First-principles data

BiNb2PS4 in P-3m1 by revPBE (remark: doubtful: it includes the strain energy of another functional's geometry) → energy of formation -0.56 eV per atom
ordered VWSe3.5Te0.5 in P3m1, using the Ta2W2Se7Te cell parameters by PBE+D3(BJ) → density of states within about 0.4 eV of the Fermi level 0.308 states/eV per atom, spin polarisation near the Fermi level -25.13 %, largest spin moment on one atom 0.918 μB
TaW in R-3m by PET-OMat-S (machine-learned potential) → energy relative to the Cmmm structure 435.6 meV/atom
FeCo2Ni3 in P2/m by MACE-MPA-0 (machine-learned potential) → lowest optical phonon at the zone centre (negative if imaginary) 119.9 cm⁻¹
NbSnS4 in P2/m, under 1 GPa pressure by LDA → calculated band gap 0.00 eV
Zr3GeO8 in Immm, -1% strain applied along the [010] axis by PBE0@PBE → calculated band gap 4.63 eV
HfTiSi4 in Amm2 by PBEsol → longest distance from Ti to its first shell of neighbours 2.770 Å
Pb3ZrHf2O9 in Pm by PBE → density 9.139 g/cm³, mean distance to the nearest neighbour 2.124 Å, lattice constant a 5.906 Å, lattice constant b 4.148 Å, lattice constant c 9.471 Å, β of the conventional cell 108.1 °